## RbSi3BO8 (C2)
DFT-r2SCAN results
⟨q$_{Bader}$⟩(Rb): 0.90 e
⟨q$_{Bader}$⟩(Si): 3.35 e
⟨q$_{Bader}$⟩(B): 2.47 e
⟨q$_{Bader}$⟩(O): -1.68 e

## CaMg$_4$Ga (No. 51)
DFT-r2SCAN results
⟨q$_{Bader}$⟩(Ca): 1.29 e
⟨q$_{Bader}$⟩(Mg): 0.66 e
⟨q$_{Bader}$⟩(Ga): -3.80 e

## LaYCo2 (Pmc21)
DFT-r2SCAN results
⟨q$_{Bader}$⟩(La): 1.16 e
⟨q$_{Bader}$⟩(Y): 1.43 e
⟨q$_{Bader}$⟩(Co): -1.29 e

## C16H10O4 (P21/c)
r²SCAN+rVV10 results
⟨q$_{Bader}$⟩(C): 0.22 e
⟨q$_{Bader}$⟩(H): 0.10 e
⟨q$_{Bader}$⟩(O): -1.14 e

## Sr2SnGeSe4 (P2/m)
r²SCAN+rVV10 results
⟨q$_{Bader}$⟩(Sr): 1.47 e
⟨q$_{Bader}$⟩(Sn): 0.96 e
⟨q$_{Bader}$⟩(Ge): 0.80 e
⟨q$_{Bader}$⟩(Se): -1.18 e

## YMo$_2$Ga$_2$ (No. 139)
DFT-r2SCAN results
⟨q$_{Bader}$⟩(Y): 1.65 e
⟨q$_{Bader}$⟩(Mo): 0.02 e
⟨q$_{Bader}$⟩(Ga): -0.85 e

## La$_2$Pd$_{17}$ (No. 166)
DFT-r2SCAN results
⟨q$_{Bader}$⟩(La): 1.73 e
⟨q$_{Bader}$⟩(Pd): -0.20 e

## Pb$_3$MnCl$_8$ (No. 21)
r²SCAN+U+rVV10 results
⟨q$_{Bader}$⟩(Pb): 1.34 e
⟨q$_{Bader}$⟩(Mn): 1.45 e
⟨q$_{Bader}$⟩(Cl): -0.68 e

## C$_{24}$H$_{20}$Cl$_2$N$_4$ (No. 2)
r²SCAN+rVV10 results
⟨q$_{Bader}$⟩(C): 0.19 e
⟨q$_{Bader}$⟩(H): 0.05 e
⟨q$_{Bader}$⟩(N): -1.27 e
⟨q$_{Bader}$⟩(Cl): -0.23 e

## CsZnAsTe$_3$ (No. 11)
r²SCAN+rVV10 results
⟨q$_{Bader}$⟩(Cs): 0.77 e
⟨q$_{Bader}$⟩(Zn): 0.56 e
⟨q$_{Bader}$⟩(As): 0.29 e
⟨q$_{Bader}$⟩(Te): -0.54 e

## BaPdCuSn2 (I-4m2)
DFT-r2SCAN results
⟨q$_{Bader}$⟩(Ba): 1.28 e
⟨q$_{Bader}$⟩(Pd): -0.76 e
⟨q$_{Bader}$⟩(Cu): -0.26 e
⟨q$_{Bader}$⟩(Sn): -0.13 e

## Y$_3$C$_2$Bi (No. 194)
DFT-r2SCAN results
⟨q$_{Bader}$⟩(Y): 1.76 e
⟨q$_{Bader}$⟩(C): -2.21 e
⟨q$_{Bader}$⟩(Bi): -0.85 e

## Ti3Ni2 (Pmmm)
DFT-r2SCAN results
⟨q$_{Bader}$⟩(Ti): 0.90 e
⟨q$_{Bader}$⟩(Ni): -1.35 e

## SrHgBe2F8 (C2/m)
DFT-r2SCAN results
⟨q$_{Bader}$⟩(Sr): 1.76 e
⟨q$_{Bader}$⟩(Hg): 1.41 e
⟨q$_{Bader}$⟩(Be): 1.78 e
⟨q$_{Bader}$⟩(F): -0.84 e

## Ta$_2$NbW (No. 123)
DFT-r2SCAN results
⟨q$_{Bader}$⟩(Ta): 0.34 e
⟨q$_{Bader}$⟩(Nb): 0.24 e
⟨q$_{Bader}$⟩(W): -0.92 e

## Zr$_6$TiZn$_5$ (No. 65)
DFT-r2SCAN results
⟨q$_{Bader}$⟩(Zr): 0.96 e
⟨q$_{Bader}$⟩(Ti): 0.19 e
⟨q$_{Bader}$⟩(Zn): -1.19 e

## HfZrTiNi4As4 (Pm)
DFT-r2SCAN results
⟨q$_{Bader}$⟩(Hf): 1.61 e
⟨q$_{Bader}$⟩(Zr): 1.61 e
⟨q$_{Bader}$⟩(Ti): 1.46 e
⟨q$_{Bader}$⟩(Ni): -0.19 e
⟨q$_{Bader}$⟩(As): -0.98 e

## LiCe$_2$GaS$_5$ (No. 36)
DFT-r2SCAN results
⟨q$_{Bader}$⟩(Li): 0.90 e
⟨q$_{Bader}$⟩(Ce): 1.90 e
⟨q$_{Bader}$⟩(Ga): 1.30 e
⟨q$_{Bader}$⟩(S): -1.20 e

## CePaN$_2$Se (No. 107)
DFT-r2SCAN results
⟨q$_{Bader}$⟩(Ce): 1.87 e
⟨q$_{Bader}$⟩(Pa): 2.45 e
⟨q$_{Bader}$⟩(N): -1.53 e
⟨q$_{Bader}$⟩(Se): -1.25 e

## Y$_3$Ni$_7$Pd$_2$ (No. 166)
DFT-r2SCAN results
⟨q$_{Bader}$⟩(Y): 1.61 e
⟨q$_{Bader}$⟩(Ni): -0.50 e
⟨q$_{Bader}$⟩(Pd): -0.66 e

## C15H12O4 (P21)
r²SCAN+rVV10 results
⟨q$_{Bader}$⟩(C): 0.21 e
⟨q$_{Bader}$⟩(H): 0.12 e
⟨q$_{Bader}$⟩(O): -1.15 e

## KSeCN (P21/c)
r²SCAN+rVV10 results
⟨q$_{Bader}$⟩(K): 0.86 e
⟨q$_{Bader}$⟩(C): 0.69 e
⟨q$_{Bader}$⟩(N): -1.42 e
⟨q$_{Bader}$⟩(Se): -0.12 e

## Rb$_2$Cd$_3$(SO$_4$)$_3$(OH)$_2$·2H$_2$O (No. 36)
DFT-r2SCAN results
⟨q$_{Bader}$⟩(Rb): 0.91 e
⟨q$_{Bader}$⟩(Cd): 1.43 e
⟨q$_{Bader}$⟩(H): 0.61 e
⟨q$_{Bader}$⟩(S): 4.06 e
⟨q$_{Bader}$⟩(O): -1.37 e

## LaTiAs2 (R-3m)
DFT-r2SCAN results
⟨q$_{Bader}$⟩(La): 1.53 e
⟨q$_{Bader}$⟩(Ti): 1.51 e
⟨q$_{Bader}$⟩(As): -1.52 e

## Ca$_2$YZn$_3$ (No. 123)
DFT-r2SCAN results
⟨q$_{Bader}$⟩(Ca): 1.29 e
⟨q$_{Bader}$⟩(Y): 1.48 e
⟨q$_{Bader}$⟩(Zn): -1.35 e

## CsK3Mg2Sn2 (Pm)
DFT-r2SCAN results
⟨q$_{Bader}$⟩(Cs): 0.62 e
⟨q$_{Bader}$⟩(K): 0.74 e
⟨q$_{Bader}$⟩(Mg): 1.06 e
⟨q$_{Bader}$⟩(Sn): -2.48 e

## Ag$_3$TaS$_4$ (No. 31)
DFT-r2SCAN results
⟨q$_{Bader}$⟩(Ag): 0.48 e
⟨q$_{Bader}$⟩(Ta): 2.07 e
⟨q$_{Bader}$⟩(S): -0.88 e

## SrY$_3$Zn$_4$ (No. 123)
DFT-r2SCAN results
⟨q$_{Bader}$⟩(Sr): 1.23 e
⟨q$_{Bader}$⟩(Y): 1.48 e
⟨q$_{Bader}$⟩(Zn): -1.41 e

## NiIrF$_6$ (No. 163)
r²SCAN+U results
⟨q$_{Bader}$⟩(Ni): 1.55 e
⟨q$_{Bader}$⟩(Ir): 2.20 e
⟨q$_{Bader}$⟩(F): -0.62 e

## TaMnRuSi (No. 216)
DFT-r2SCAN results
⟨q$_{Bader}$⟩(Ta): 1.24 e
⟨q$_{Bader}$⟩(Mn): -0.09 e
⟨q$_{Bader}$⟩(Ru): -1.12 e
⟨q$_{Bader}$⟩(Si): -0.03 e

## C$_3$H$_6$N$_8$ (No. 2)
r²SCAN+rVV10 results
⟨q$_{Bader}$⟩(C): 1.61 e
⟨q$_{Bader}$⟩(H): 0.47 e
⟨q$_{Bader}$⟩(N): -0.96 e

## Mg$_3$AgZn$_2$ (No. 65)
DFT-r2SCAN results
⟨q$_{Bader}$⟩(Mg): 1.55 e
⟨q$_{Bader}$⟩(Ag): -1.70 e
⟨q$_{Bader}$⟩(Zn): -1.47 e